Simulation summary

1. Ca2MnTaO6 (space group P2_1/m): r2SCAN meta-GGA mean atomic volume 12 Å^3/atom